First-principles data

- La6NO5 in C2/m: r²SCAN a 6.331 Å, b lattice parameter 10.97 Å, unit-cell edge length c 6.337 Å
- ordered AlP0.375As0.25Sb0.375 in Cm, Ge_As center (site 1 of 2), substituted fraction x = 1/4: r²SCAN a 27.08 Å, b lattice parameter 4.046 Å, unit-cell edge length c 7.117 Å, average distance from the dopant site to its 4 nearest neighbors 2.440 Å, ΔV_atom/V_atom 0.078 %
- Ni2CuAl4 in C2/m, Fe substituting for Ni (site 2 of 2), 12.5% Fe: PBEsol a 4.081 Å, b lattice parameter 4.082 Å, unit-cell edge length c 21.86 Å, average distance from the dopant site to its 8 nearest neighbors 2.465 Å, ΔV_atom/V_atom -0.236 %
- Al6NAsSb4 in C2, Te_Sb center (site 1 of 4), 4.17% Te-doped: r²SCAN a 5.783 Å, b lattice parameter 17.18 Å, unit-cell edge length c 5.796 Å, average distance from the dopant site to its 4 nearest neighbors 2.685 Å, ΔV_atom/V_atom 0.170 %